Computed values

| formula | functional | volume [Å³ per atom] |
|---|---|---|
| andalusite-type Al2GeO5 | r2SCAN+U | 11.3 |